Calculated properties

Compound, Space group, Method, Remark, Energy of formation [eV/atom], expt.
Ba2FeVO6, Pmm2, DFT-PBE, doubtful: it includes the strain energy of another functional's geometry, -2.56, -
Sn3S5Se, P3m1, r2SCAN+rVV10, -, -0.57, -
AuNi3Sn4, Pmma, DFT-PBEsol, -, -0.27, -
RuNiAl4, R-3m, DFT-PBE, -, -0.37, -
willemite-II Si3N4, -, DFT-PBEsol, -, -1.19, Si3N4 (phase not stated): formation enthalpy = -787.8 kJ/mol (298.15 K)
NaNi2F6, P42nm, PBE+U, -, -2.31, -
Cs5LiS6, Amm2, DFT-r2SCAN, doubtful: it includes the strain energy of another functional's geometry, -1.05, -
NaCrAs2O7, P21, PBE+U, -, -1.95, -
WMoS2Se2, P-6m2, optB88-vdW, -, -0.79, -
Bi2RuFeO6, R3, DFT-PBEsol, -, -1.15, -
TaVCN, P3m1, DFT-r2SCAN, -, -0.70, -
CsRbSnClI5, Imm2, DFT-PBEsol, -, -1.19, -
PbHgS2, R-3m, DFT-PBEsol, -, -0.30, -
ordered Hf0.75Ti0.25Se2, Pmm2, DFT-PBE, -, -1.15, -
SnCdSeTe, P4/nmm, rev-vdW-DF2, -, -0.37, -
ZrSSe, P3m1, DFT-PBE, doubtful: it includes the strain energy of another functional's geometry, -1.45, -
GaPb2BiO6, Fm-3m, BLYP, doubtful: it includes the strain energy of another functional's geometry, -1.01, -
AgInI4, R-3m, optB88-vdW, -, -0.68, -
NdYLu2O6, R32, SevenNet-l3i5+D3(BJ) (machine-learned potential), -, -3.54, -
ordered Sn0.5Si0.5O2, F-43m, DFT-PBE, -, -1.97, -
SnPb5C4Ge2, P3m1, DFT-PBEsol, -, 1.02, -
Mg8S4Se3Te, P3m1, DFT-r2SCAN, -, -1.48, -
InSbSe3, R3m, DFT-r2SCAN, doubtful: it includes the strain energy of another functional's geometry, -0.46, -
Zn2HfSnO6, R3, DFT-PBE, -, -2.03, -
Pt3Ni3P2, P-4m2, DFT-r2SCAN, doubtful: it includes the strain energy of another functional's geometry, -0.05, -
Mn2GaAlPb2, P4mm, SCAN, doubtful: it includes the strain energy of another functional's geometry, 0.01, -
rock-salt GaP, Fm-3m, RPBE+D3, -, -0.06, "GaP (cubic, F-43m): formation enthalpy = -102 kJ/mol, or -0.529 eV/atom"
Ti2RuNiSi2, P21/m, WC, doubtful: it includes the strain energy of another functional's geometry, -0.84, -
GeGaSbS4, I-4m2, DFT-PBEsol, -, -0.27, -
TiNbGe2, Cmmm, revPBE, doubtful: it includes the strain energy of another functional's geometry, -0.28, -
Y6Co5In2Ga15, C2/m, DFT-PBE, -, -0.45, -
V3Al2B, P4132, DFT-PBE, -, -0.32, -